Na2PdH4 in I4/mmm, (101) surface, 12.3 Å film
functional: DFT (LDA)
remark: doubtful: it includes the strain energy of another functional's geometry
surface energy: 0.25 J/m^2

AgCu2I4 in P-42m, neutral I vacancy, 28-atom cell
functional: DFT-r2SCAN
mean radial displacement of the defect's first coordination shell (positive outward): 0.800 Å
displacement d_max of the most displaced host atom: 0.824 Å

ytterbium oxide selenide in #164
functional: DFT-PBEsol
absorption edge at α = 10 μm⁻¹: 3.924 eV
589 nm reflectivity: 19.56 %
index of refraction at 589 nm: 2.586
k (589 nm): 0.001
index of refraction at 193 nm: 3.070
k (193 nm): 1.733

CoNi2Al4 in R-3m, Cu substituting for Ni, 1 in 8
functional: DFT-r2SCAN
DOS within ~0.4 eV of EF: 0.274 states/eV per atom

Ca2Ti3O8 in C2/m, (110) surface, 15.7 Å film
functional: HISS
calculated lowest direct bandgap: 5.269 eV

SnB2O3F2 in #157
functional: r2SCAN+rVV10
K0: 75 GPa

Rb2Cu2TiS4 in P42/mcm, Zn substituting for Cu, 1 in 8
functional: DFT-r2SCAN
substitution energy E_sub: 0.77 eV

HfTaSe in #129, two-dimensional crystal, 1 ML
functional: r2SCAN+D3(BJ)
work function: 4.02 eV

MnFe2Si in #225
functional: DFT-r2SCAN
DOS within ~0.4 eV of EF: 0.685 states/eV per atom
near-EF spin polarization: 91.23 %
maximum local spin moment: 2.789 μ_B

PtPd5 in C2/m, neutral N interstitial, 36-atom cell, Pt-rich
functional: optB88-vdW
remark: doubtful: it includes the strain energy of another functional's geometry
E_f: 1.91 eV

KCuFCl2 in #140
functional: DFT-HSE06
DOS within ~0.4 eV of EF: 0.150 states/eV per atom

Cs2ZnSnTe4 in #121
functional: DFT-r2SCAN
elastic stiffness c33: 53.21 GPa
elastic stiffness c44: 8.59 GPa
VRH Poisson's ratio: 0.262
longitudinal sound velocity vl (polycrystalline): 2.427 km/s
speed of sound (shear waves, polycrystal): 1.379 km/s
Debye temperature from elastic wave velocities: 134.4 K